| compound | symmetry | functional | heat of formation [eV per atom] |
|---|---|---|---|
| Sr4Ti3O10 | I4/mmm | r2SCAN+rVV10 | -3.48 |
| ScTiBN | Cmcm | r²SCAN | -1.52 |